DFT results

Formula & Symmetry & Theory & Density ρ [g cm⁻³] & Energy above the lowest-energy combination of other phases [meV atom⁻¹] & Cohesive energy (E$_{coh}$) [eV/atom] & Total DOS at the Fermi energy [per eV per atom] \\
\hline
Ca$_{16}$Al$_{24}$Cr$_{3}$TaO$_{64}$ & I$\bar{4}$, No. 82 & r2SCAN & 2.74 & 49 & 6.09 & 0.19 \\